Calculated properties

pre-reactive complex for gas-phase ligand exchange between InF$_{3}$ and BBr$_{3}$ to form InBrF$_{2}$ and BBr$_{2}$F, S = 0 by ωB97X-D3(BJ) => entropy at 298 K and 1 bar relative to the separated reactants -141.1 J/(mol K), total Hirshfeld charge on the first reactant's atoms -0.34 e
pre-reactive complex in the gas-phase reaction of ScBr$_{3}$ with HN(CH$_{3}$)$_{2}$ forming Sc(N(CH$_{3}$)$_{2}$)Br$_{2}$ and HBr, S = 0 by ωB97X-D3(BJ) => entropy at 298 K and 1 bar relative to the separated reactants -163.0 J/(mol K), total Hirshfeld charge on the first reactant's atoms -0.33 e
exit-channel complex of the gas-phase ZrH$_{3}$F + SiH$_{4}$ → ZrH$_{4}$ + SiH$_{3}$F ligand exchange, S = 0 by ωB97X-D3(BJ) => entropy at 298 K and 1 bar relative to the separated reactants -141.6 J/(mol K), Zr-Si distance (additional bond between the two reactants) 2.61 Å, Zr-Si Mayer bond order (additional bond between the two reactants) 0.61, Zr-H distance (additional bond between the two reactants) 2.10 Å, Zr-H Mayer bond order (additional bond between the two reactants) 0.28, H-Si distance (additional bond between the two reactants) 1.71 Å
product complex of the gas-phase ligand exchange Rh(CH2CHCH2)3 + Al(N(CH3)2)3 → Rh(CH2CHCH2)2(N(CH3)2) + Al(CH2CHCH2)(N(CH3)2)2, S = 0 by ωB97X-D3(BJ) => entropy at 298 K and 1 bar relative to the separated reactants -220.3 J/(mol K), Rh-N distance (additional bond between the two reactants) 2.21 Å, Rh-N Mayer bond order (additional bond between the two reactants) 0.34, total Hirshfeld charge on the first reactant's atoms 0.03 e